At the rev-vdW-DF2 level, Mo((CH3)3CN)2 adsorbed on Mo(321) shows a minimum Mo(ads)-Mo(surf) bond distance of 2.42 angstrom, a shortest N-Mo distance (adsorbate N, surface Mo) of 2.10 angstrom, a d$_{max}$(C-C) within the adsorbate of 1.54 angstrom, a d$_{max}$(Mo-N) within the adsorbate of 2.08 angstrom and a C–N bond length in the adsorbate of 1.50 angstrom.